Ba3CdO4 in Cmmm, No. 65, lattice parameters set to Ba3SrO4 values by r²SCAN (remark: doubtful) -> hole mass (harmonic mean over directions) 1.016 m_e